Simulation summary

## an extra Ru atom in amorphous Ta2O5, charge -1, mean over cells' lowest sites
r2SCAN results
remark: this method missed its lab check; a learned potential made the glass; charge or spin leaves the guest in some cells
distance from Ru to its nearest neighbor: 2.06 Å